DFT results

Calculations on Sc2ZrAu2 [P4/mbm] with r2SCAN yield a colour CIELAB (L*) of 80, a colour CIELAB (a*) of -3, a colour CIELAB (b*) of 15 and a colour CIELAB (C*) of 15.